C1 Cl1 La1 (space group C2/m, no. 12)
functional: r²SCAN
elastic shear modulus: 12 GPa
Young's modulus: 30 GPa

Ag1 Al1 Se4 Zn2 (space group I$\bar{4}$, no. 82)
functional: r2SCAN+rVV10
elastic shear modulus: 23 GPa
Young's modulus: 62 GPa

Al2 In1 P3 (space group Cc, no. 9)
functional: r²SCAN
elastic shear modulus: 45 GPa
Young's modulus: 115 GPa

AgNb2Se4 (space group Pmc21)
functional: r2SCAN+rVV10
elastic shear modulus: 22 GPa
Young's modulus: 60 GPa